Simulation summary

Q: What does LDA give for the (11-20) surface of Li4AuCuSb2 (R3m) (9.0 Å film) (remark: doubtful: it includes the strain energy of another functional's geometry)?
A: The γ_surf is 0.72 J/m^2.

Task: estimate the PBEsol result for the (001) surface plane of α-LiFeO2-type LiInO₂ (9.3 Å slab).
Answer: γ_surf 0.88 J/m^2

Q: What does PBE give for the (110) surface plane of WGeSi (I4mm, tetragonal) (11.5 Å slab) (remark: doubtful: it includes the strain energy of another functional's geometry)?
A: The γ_surf is 1.95 J/m^2.

Q: What does r2SCAN give for the (11-20) surface of HfZrCO (R3m) (4.9 Å film) (remark: doubtful: it includes the strain energy of another functional's geometry)?
A: The γ_surf is 2.80 J/m^2.

Q: What does PBE give for the (11-20) surface of ferroelectric LiTaO3 (R3c) (10.3 Å film) (remark: doubtful: it includes the strain energy of another functional's geometry)?
A: The γ_surf is 1.19 J/m^2.

Task: estimate the RPBE result for the (010) surface of ScGaAlN3 (Imm2) (8.7 Å film) (remark: doubtful: it includes the strain energy of another functional's geometry).
Answer: γ_surf 0.64 J/m^2

Task: estimate the PBEsol result for the (100) surface plane of AlPO₄ (I4̄, tetragonal) (10.1 Å slab).
Answer: γ_surf 1.11 J/m^2

Task: estimate the revPBE+D3(BJ) result for the (001) surface plane of ordered Ge₀.₅Si₀.₅O₂ (P2₁/c, monoclinic) (9.4 Å slab) (remark: doubtful: it includes the strain energy of another functional's geometry).
Answer: γ_surf 1.96 J/m^2